* ZrCl3 (zirconium trichloride) [C2/m]: HSE06 high-frequency dielectric constant ε_∞ 3.91, n 1.98, linear birefringence 0.485, reflectance R (hν < E_g) 0.108, clamped-ion polarisability 11.9 Å³ per formula unit
* AlSiCN [P3m1]: r²SCAN high-frequency dielectric constant ε_∞ 5.36, phonon contribution to the static permittivity 4.05, n 2.31, linear birefringence 0.005, reflectance R (hν < E_g) 0.157, clamped-ion polarisability 5.87 Å³ per formula unit
* CaAl2Si6O16 [P1]: HSE06 high-frequency dielectric constant ε_∞ 2.26, n 1.50, linear birefringence 0.019, reflectance R (hν < E_g) 0.040, clamped-ion polarisability 24.8 Å³ per formula unit
* Gd2Si4CN6 [P21/c]: HSE06 high-frequency dielectric constant ε_∞ 5.19, n 2.28, linear birefringence 0.041, reflectance R (hν < E_g) 0.152, clamped-ion polarisability 21.4 Å³ per formula unit